Computed values

| Compound | System | Theory | Remark | Shortest bond between an Si atom of the adsorbate and an Si atom of the surface [Å] | Length of the longest Si-H bond within the adsorbed species [Å] | Adsorbate Si–Si bond length [Å] |
|---|---|---|---|---|---|---|
| SiH3SiH2 on the Co/Si-terminated CoSi(100) surface at an initial Si adatom coverage of 13.7 nm⁻² | 1.17 nm² cell | rev-vdW-DF2 | - | 2.35 | 1.50 | 2.35 |
| SiH3SiHSiH3 on Si-terminated tetragonal WSi2(112) with 12.9 preadsorbed O atoms per nm² | 1.24 nm² cell | rev-vdW-DF2 | the surface itself rearranges; may include a further rebuilding of the surface | 2.42 | 1.59 | 2.36 |